Calculated properties

We ran LDA on the perovskite polymorph of CaHfO3 ((001)-oriented film under +1% biaxial strain, space group P21/m, pseudocubic setting with a ≤ b) (remark: not checked against measurements) and found that its lattice constant a is 3.977 Å, its lattice constant b is 3.977 Å, its lattice constant c is 3.918 Å, its volume per formula unit is 61.92 Å³, its mean bond angle at the anions that join octahedra is 145.3 degrees and its largest deviation of a cell angle from 90° is 2.1 degrees.

We ran GGA-PBEsol on HfO2 in the polar orthorhombic Pca2_1 phase ((011)-oriented film, +3% biaxial strain) (remark: not checked against measurements) and found that its lattice constant a is 5.385 Å, its lattice constant b is 5.030 Å and its lattice constant c is 5.073 Å.

When polar orthorhombic ZrO2 (space group Pca2_1) with 6.25% of the cations replaced by Al and 6.25% by Ta ((001) film, -2% epitaxial strain, one Zr28Al2Ta2O64 SQS supercell) is calculated with GGA-PBEsol (remark: not checked against measurements), the lattice constant a is 5.152 Å, the lattice constant b is 4.912 Å and the lattice constant c is 5.112 Å.

When rutile-phase TiO2 doped substitutionally with 2 In in place of Ti and interstitially with 2 Li per 8 formula units (stress-free C2 cell, most stable atomic arrangement found, axes from the ideal rutile unit cell (a ≤ b)) is calculated with r2SCAN+rVV10 (remark: not checked against measurements), the lattice constant a is 4.779 Å, the lattice constant b is 4.843 Å, the lattice constant c is 3.007 Å, the volume per formula unit is 34.74 Å³ and the largest deviation of a cell angle from 90° is 3.4 degrees.